First-principles data

compound; symmetry; functional; remark; result
tetragonal Cu1 Rh3; P4/mmm, tetragonal; r2SCAN+rVV10; doubtful; mean carrier speed at the Fermi energy 4.037 10⁵ m/s
cubic Mo5 V3; Im3̄m, cubic; LDA (VWN); -; mean density of states in a window of roughly ±0.2 eV centred on EF 0.552 states/eV per atom